First-principles data

At the r²SCAN+rVV10 level, one Mo atom on free-standing pristine monolayer 1H-MoS2 (remark: not checked against measurements; the saddle is unconfirmed; a trap on the path costs more to leave; assumes that the spin changes freely) shows a trans-sheet penetration energy barrier measured from the as-landed position of 2.09 eV.
At the r²SCAN+rVV10 level, Na adatom on freestanding h-BN monolayer with one missing hexagonal ring (six atoms) (remark: not checked against measurements; the atom falls into the opening, which then holds it; leaving the opening costs more) shows a trans-sheet penetration energy barrier measured from the as-landed position of 0.00 eV.
At the r²SCAN+rVV10 level, one Pd atom on suspended single-layer 1H-MoSe₂ with a vacancy cluster of one Mo plus its six nearest-neighbour Se atoms (remark: not checked against measurements; the empty opening is metastable; leaving the opening costs more) shows a trans-sheet penetration energy barrier measured from the as-landed position of 0.76 eV.
At the HSE06+rVV10 on r²SCAN+rVV10 geometries level, one Ag atom on free-standing graphene with a divacancy rebuilt as three pentagons and three heptagons (remark: not checked against measurements) shows a trans-sheet penetration energy barrier measured from the as-landed position of 6.39 eV.